formula & system & theory & remark & shortest bond from adsorbate Ru to surface Ru [Å] \\
\hline
tricarbonyl(1,3-cyclohexadiene)ruthenium adsorbed on bare Ru(0001) & coverage 0.99 × 10¹⁴ cm⁻², molecular state & rev-vdW-DF2 & at best metastable, as a reacted form is lower in r2SCAN+rVV10 & 2.77 \\